Calculated properties

DFT (r2SCAN) gives Y3Se2S2 (C2/m) a theoretical energy band gap of 0.0 eV.
evGW0@r2SCAN gives Ca4Zn4As3PH4 (Cm) a theoretical energy band gap of 2.0 eV.
DFT (r2SCAN) predicts that a (100) film of Pd8SbTe2 (about 7 Å thick (on the ordered crystal's own axes), with S for the outermost Te) has a theoretical energy band gap of 0.0 eV.
DFT-PBEsol predicts that cubic AlOsMoLi (110) (F$\bar{4}$3m) (8.5 Å film) has a theoretical energy band gap of 0.0 eV.